Calculated properties

When a C atom (in a molecule with no bond to the surface; bonded to 2 H, N and C; one of 3 alike) of intact adsorbed NEt3 on amorphous SiO2 bearing 4.1 OH groups per square nanometer (adsorbate coverage of 0.69 per nm²) is calculated with HSE06 ΔSCF on r2SCAN+rVV10 geometries (remark: its lab check passed, but had no case like this; one small patch, and a learned potential made the glass; the surface is metastable, as it has a lower form; at best metastable, as a reacted form is lower), the core-level C 1s binding energy (from the vacuum level of the adsorbate-free surface, calibrated to one measured line) is 291.32 eV. We ran PBEsol ΔSCF on r2SCAN+rVV10 geometries on a C atom (in C4CrO4; bonded to O and Cr, and to Ru of the surface) of reacted Cr(CO)6 (split into C4CrO4 (on Ru) and 2 × CO (on Ru)) on clean Ru(0001) (adsorbate coverage of 0.99 per nm²) (remark: its lab check passed, but had no case like this; other products may be lower) and found that its core-level C 1s binding energy (from the Fermi level, calibrated to one measured line) is 285.22 eV.